Computed values

At the r2SCAN+U level, TiO in P-6m2, no. 187 shows an interband ε2 at 0.5 eV of 9.2, an interband ε2 at 0.75 eV of 7.0, an interband ε2 at 1 eV of 6.9, an interband ε2 at 1.25 eV of 12, an interband ε2 at 1.5 eV of 17 and an interband ε2 at 2 eV of 25.